We ran r²SCAN shifted to the HSE06 gap+SOC on Tl3IrF6 in Immm, no. 71 and found that its refractive index extrapolated to infinite wavelength is 1.85, its optical dielectric constant is 3.41, its refractive index n (λ = 589 nm) is 1.90, its birefringence in the long-wavelength limit is 0.050, its double refraction for 589 nm light is 0.065 and its Abbe number is 18.
When TaCo4Al5 in P4/mmm, no. 123 is calculated with r2SCAN, the d ln M/d ln V is 3.79 and the modulus of hydrostatic compression is 175 GPa.